We ran HSE06 (partly with r2SCAN force constants) + T-matrix and Boltzmann transport on substitutional Nb on the C site in 3C-silicon carbide (BTE-RTA, T = 300 K, n_def = 1 × 10^20 cm^-3, charge q = +3, Nb relaxed into a vacancy–Nb_i-like complex, phonon–electron scattering omitted) (remark: the same calculation in r2SCAN missed its lab check on dopants that give free carriers; the defect's scattering is probably a little low; may not be converged in the phonon mesh) and found that its frequency below which phonons contribute 50% of κL is 1.9 THz and its phonon mean free path at 50% cumulative thermal conductivity is 3400 nm.